DFT results

- B19 IrW(001): DFT (PBE) surface energy 2.48 J/m²
- Os2ZrAl (space group Fm-3m), (331) surface: DFT (r2SCAN) surface energy 2.54 J/m²
- triclinic PtSi₅₁(001) (space group P1, No. 1): DFT (r2SCAN) surface energy 1.57 J/m²
- orthorhombic DyMnSi(001) (space group Pnma, No. 62): DFT (r2SCAN) surface energy 1.58 J/m²
- Sr2PdAs2 (space group Immm), (100) surface: DFT (r2SCAN) surface energy 0.96 J/m²
- rhombohedral Er₅Pt₄(11-20) (space group R-3m, No. 166): DFT (r2SCAN) surface energy 1.18 J/m²
- rhombohedral As₄KTh₂Zr(0001) (space group R-3m, No. 166), alternative termination: DFT (r2SCAN) surface energy 0.85 J/m²
- trigonal Ag₃Cd₂(0001) (space group P-3m1, No. 164): DFT (r2SCAN) surface energy 0.42 J/m²
- Cs2PdBr4F2 (space group I4/mmm), (310) surface: r²SCAN+rVV10 surface energy 0.27 J/m²
- LiO (space group Fm-3m), (110) surface: DFT (PBE) surface energy 0.39 J/m²
- tetragonal Ca₄LaO₅(310) (space group I4/m, No. 87): DFT (r2SCAN) surface energy 0.62 J/m²
- tetragonal Cu₂O₂Sr(001) (space group I4₁/amd, No. 141), alternative termination: r²SCAN+rVV10 (remark: may be polar) surface energy 1.53 J/m²
- rhombohedral CsS₃SeTi₂(0001) (space group R-3m, No. 166): DFT (PBE) surface energy 0.18 J/m²
- Pd9P (space group Cm), (010) surface: DFT (r2SCAN) surface energy 1.51 J/m²
- hexagonal CuPb₃Y₅(10-10) (space group P6₃/mcm, No. 193): DFT (PBE) surface energy 0.88 J/m²
- tetragonal BrCd(103) (space group I4/mmm, No. 139): r²SCAN+rVV10 (remark: perhaps lowered by a distortion) surface energy 0.25 J/m²
- KAu3Sn3 (space group Pmmn), (101) surface: DFT (r2SCAN) surface energy 0.49 J/m²
- tetragonal F₂HK(100): r²SCAN+rVV10 surface energy 0.37 J/m²
- cubic Ru₂ScTi(331) (space group Fm-3m, No. 225): r²SCAN+rVV10 surface energy 2.82 J/m²
- BaCu (space group P63/mmc), (0001) surface: DFT (r2SCAN) surface energy 0.25 J/m²
- rhombohedral Ir₃La₂Li(0001) (space group R-3m, No. 166), alternative termination: DFT (PBE) surface energy 1.14 J/m²
- tetragonal DyLaRu₂Si₂(001) (space group P4/nmm, No. 129): DFT (r2SCAN) surface energy 0.39 J/m²
- B2 LiPd(100): DFT (r2SCAN) surface energy 1.24 J/m²
- Ba4BiAs (space group P4/nmm), (001) surface: DFT (PBE) surface energy 0.29 J/m²
- hexagonal Au₅Ba(21-32) (space group P6/mmm, No. 191): DFT (r2SCAN) surface energy 0.76 J/m²
- full-Heusler AlAu₂Sc(331): r²SCAN+rVV10 surface energy 1.40 J/m²
- NbRhSn half-Heusler(110): r²SCAN+rVV10 surface energy 2.35 J/m²
- cubic ordered Ba₀.₅Ca₀.₅(100) (space group Pm-3m, No. 221): r²SCAN+rVV10 surface energy 0.46 J/m²
- cubic perovskite O₃PaRb(210): DFT (r2SCAN) surface energy 1.12 J/m²
- orthorhombic CuNb₃Os₂Sn₃(010) (space group Imm2, No. 44): DFT (r2SCAN) surface energy 1.87 J/m²
- cubic CaLaNi₄(111) (space group F-43m, No. 216), another termination, nonmagnetic calculation: DFT (r2SCAN) surface energy 1.19 J/m²
- cubic AcIr₂(111) (space group Fd-3m, No. 227): DFT (PBE) surface energy 1.40 J/m²